DFT results

1. Cu5Cs3O4 (No. 14): r2SCAN closest Cu–O contact distance 1.80 Å, closest Cs–O contact distance 2.95 Å
2. AgPdCa2 (No. 123): r2SCAN principal component of the electric field gradient at the calcium site 0.06 ×10²¹ V/m², EFG asymmetry parameter η at the Ca site 0.00, magnitude of e²qQ/h at the Ca site 0.064 MHz, frequency of the uppermost Ca NQR line 0.014 MHz, principal component of the electric field gradient at the palladium site 0.35 ×10²¹ V/m², EFG asymmetry parameter η at the Pd site 0.00
3. Sn4Sr3Sb (No. 140): r2SCAN imaginary dielectric function ε2 (interband only) at 0.5 eV 22, imaginary dielectric function ε2 (interband only) at 0.75 eV 12, imaginary dielectric function ε2 (interband only) at 1 eV 19, imaginary dielectric function ε2 (interband only) at 1.25 eV 28, imaginary dielectric function ε2 (interband only) at 1.5 eV 26, imaginary dielectric function ε2 (interband only) at 2 eV 20
4. C5H5NS (No. 14): HSE06 calculated E_gap 3.26 eV
5. Pt7Y3Ge2 (No. 65): r2SCAN reflectivity for light of wavelength 450 nm 50 %, reflectivity for light of wavelength 550 nm 50 %, reflectivity for light of wavelength 633 nm 55 %, reflectivity for light of wavelength 650 nm 55 %
6. PtP2O7 (No. 14): r2SCAN ⟨V_Bader⟩(Pt) 12.2 Å^3, ⟨V_Bader⟩(P) 2.8 Å^3, ⟨V_Bader⟩(O) 14.5 Å^3
7. Hf4PtGa (P4/mcc): r2SCAN formation energy per atom -0.62 eV/atom
8. Pt2MoGe2Si (No. 26): r2SCAN ρλ product along the least favorable axis 44.5 ×10⁻¹⁶ Ω m²
9. Ir2CeP2 (No. 129): r2SCAN absolute value of the spin moment μS at the Ce site (SOC included) 0.65 μ_B
10. K2Sn(SH)6 (R-3): r2SCAN + spin-orbit coupling r2SCAN Eg w/ SOC 2.50 eV
11. Ga2AgBa3 (No. 65): r2SCAN Fermi-level DOS projected onto Ba 5d orbitals (per eV per Ba atom) 0.47, Fermi-level DOS projected onto Ag 4d orbitals (per eV per Ag atom) 0.017, Fermi-level DOS projected onto Ga 4s orbitals (per eV per Ga atom) 0.034, Fermi-level DOS projected onto Ga 4p orbitals (per eV per Ga atom) 0.51
12. Ga2ZnPt2Sr (No. 164): r2SCAN lightness (L*) 83, colour parameter a* -4, CIE 1976 b* coordinate 18, CIELAB chroma 18
13. L12 In3U: r2SCAN absorption cross section per unit volume of a small sphere in water from 400 to 700 nm 14 μm²/μm³, absorption cross section per unit volume of a small sphere in water from 700 to 1350 nm 3.7 μm²/μm³
14. CoMg15 (No. 187): r2SCAN Fermi-level DOS projected onto Co 3d orbitals (per eV per Co atom) 0.60
15. Fe3Co (Imma): r2SCAN formation energy per atom -0.10 eV/atom
16. Ru4Er3Si12 (No. 64): r2SCAN closest Ru–Si contact distance 2.31 Å, closest Er–Si contact distance 2.95 Å